Simulation summary

[HSE06+D3(BJ)] O DB (two Al backbonds) + H near the a-Al2O3/ML-MoS2 interface, within non-crystalline Al2O3, 2.0 Å from interface no. 2 (remark: one site in one model; the defect moves or rebonds away from this site; a lower structure may be missing; a lower state of another sort isn't counted; not checked against measurements): binding energy (positive if bound) relative to interstitial H 6.5 Å into the amorphous Al2O3 (Fermi level at the VBM of monolayer MoS2) = 0.73 eV